Computed values

Fe$_{2}$CoMn$_{2}$Ni (P4mm) (fixed Fe$_{2}$CoPt$_{2}$Ni cell) was studied in r²SCAN+rVV10, where its density of states N(E) averaged over approximately E$_{F}$ ± 0.2 eV equals 0.623 states/eV per atom, its spin polarization around the Fermi energy equals -52.91 % and its largest local spin magnetic moment μ$_{spin}$ equals 3.677 μB.
NaZn2AlTe4 (I-42m) was studied in r²SCAN, where its directionally averaged hole effective mass (harmonic mean) equals 0.355 m_e.
Within r²SCAN, NaHgBiF6 (P3) is found to have a formation energy per atom of -2.39 eV per atom.
BaPb$_{2}$Te$_{3}$ (P$\bar{3}$m1) was studied in GGA-PBEsol, where its θ$_{D}$^el equals 174.6 K.
Within PET-OMat-S (machine-learned potential), spinel Ni$_{2}$GeO$_{4}$ (+2% (001) biaxial strain, out-of-plane dimension fixed) is found to have an E$_{strain}$ of 9.938 meV per atom and a mean in-plane stress σ$_{∥}$ (positive = tensile) of 7.399 GPa.
Within GGA-PBEsol, KNa$_{3}$C$_{4}$N$_{4}$ (Fmm2) (remark: doubtful) is found to have an electron effective mass of 2.10 m_e.
Within LDA, YTaN$_{2}$ (R$\bar{3}$m) is found to have a density of states N(E) averaged over approximately E$_{F}$ ± 0.2 eV of 0.340 states/eV per atom, a ⟨v$_{F}$⟩ of 6.280 10⁵ m/s, a Drude plasma energy ħω_p averaged over directions of 5.893 eV, an in-plane Drude plasma frequency of 6.309 eV, an ω$_{p}$ ∥ c of 4.959 eV and a direction-averaged ρλ of 10.36 10⁻¹⁶ Ω m².
ScZnAlO$_{4}$ (R3m) was studied in rigid-ion Morse (force field), where its bulk elastic modulus equals 201 GPa.
Measurements on FeAsS (P21/c) at ambient pressure find a band gap of 0.78 eV. Within TPSSh, FeAsS (P21/c) (at 3 GPa) is found to have a calculated E$_{g}$ (direct) of 1.542 eV.
Al$_{3}$B$_{2}$P$_{3}$Sb$_{2}$ (R3m) (fixed Al$_{3}$B$_{2}$P$_{3}$As$_{2}$ cell) was studied in r²SCAN (remark: doubtful: the result may have an error that comes from the set-up or the analysis), where its mean distance between the Sb site and its first-shell neighbors equals 2.296 angstrom.
W4Rh (I4/m) was studied in GGA-PBEsol, where its density of states N(E) averaged over approximately E$_{F}$ ± 0.2 eV equals 1.054 states/eV per atom, its Voigt–Reuss–Hill shear modulus equals 102.2 GPa, its polycrystalline Young's modulus (Hill) equals 276.1 GPa, its c$_{11}$ equals 449.2 GPa, its c$_{12}$ equals 198.0 GPa and its c$_{13}$ equals 270.2 GPa.
CuAgZn$_{2}$ (Fm$\bar{3}$m) was studied in revTPSS, where its density of states N(E) averaged over approximately E$_{F}$ ± 0.2 eV equals 0.238 states/eV per atom and its ⟨v$_{F}$⟩ equals 14.03 10⁵ m/s.
Within GGA-PBEsol, ordered MgS$_{0.5}$Te$_{0.5}$ (I$\bar{4}$2d) is found to have a frequency of the lowest Γ-point optical mode (negative values denote imaginary frequencies) of 63.40 1/cm, a Tr(κ$_{L}$)/3 at 300 K of 6.388 W m⁻¹ K⁻¹, an in-plane (⊥ c) lattice thermal conductivity at 300 K of 6.476 W m⁻¹ K⁻¹, a c-axis κ$_{lat}$ at 300 K of 6.213 W m⁻¹ K⁻¹ and a direction-averaged lattice contribution to the thermal conductivity at 300 K with every element isotopically pure of 6.593 W m⁻¹ K⁻¹.
Within SevenNet-l3i5 (machine-learned potential), Mg2ScWO6 (C2/m) is found to have a Voigt–Reuss–Hill shear modulus of 73.92 GPa, a polycrystalline Young's modulus (Hill) of 192.4 GPa, a highest Γ-point phonon frequency of the simulation cell of 806.5 1/cm, a Poisson's ratio ν$_{H}$ in the Hill approximation of 0.301, a longitudinal wave speed c$_{L}$ in a polycrystal of 6.956 km s⁻¹ and a transverse acoustic velocity v$_{T}$ in polycrystalline form of 3.708 km s⁻¹.
In$_{2}$Al$_{2}$NP$_{3}$ (Amm2) ((001) plane strained biaxially by -1.5%) was studied in PBEsol+D3(BJ), where its volume per atom equals 19.3 Å³ per atom.
AsFCl2 (Cm) was studied in rVV10, where its a equals 6.028 angstrom, its unit-cell parameter b equals 10.60 angstrom, its lattice parameter c equals 4.195 angstrom, its ρ$_{calc}$ equals 2.759 g/cc, its mean NN distance equals 2.033 angstrom and its angle β between the conventional lattice vectors a and c equals 132.3 degrees.
Within GAM, HgZnSn$_{2}$Sb$_{4}$ (I$\bar{4}$) is found to have a formation energy per atom of 0.03 eV per atom.
Within HISS, Pd$_{2}$InF$_{8}$ (C2/m) (ε = +1% along [010], all other strain components zero) is found to have a density of states N(E) averaged over approximately E$_{F}$ ± 0.4 eV of 0.101 states/eV per atom, an E$_{strain}$ of 0.715 meV per atom and a uniaxial stress (+ tensile, − compressive) of 1.658 GPa.
Within LAK, BaBeSbH (P3m1) is found to have a volume per atom of 22.3 Å³ per atom.
Within WC, Be$_{3}$Zn$_{3}$S$_{4}$Te$_{2}$ (P3m1) is found to have a directionally averaged hole effective mass (harmonic mean) of 0.356 m_e.
CoPdCu$_{2}$N (P4/mmm) was studied in r²SCAN+SOC (remark: doubtful), where its density of states N(E) averaged over approximately E$_{F}$ ± 0.2 eV equals 0.654 states/eV per atom.
AgCu$_{4}$Sn (F$\bar{4}$3m) was studied in HSE, where its density of states N(E) averaged over approximately E$_{F}$ ± 0.2 eV equals 0.346 states/eV per atom.
Within r²SCAN, Hf2N2S (P-3m1) is found to have a volume per atom of 14.1 Å³ per atom.
Within r²SCAN, SnZrSi2O7 (C2) (remark: doubtful) is found to have a directionally averaged hole effective mass (harmonic mean) of 1.957 m_e.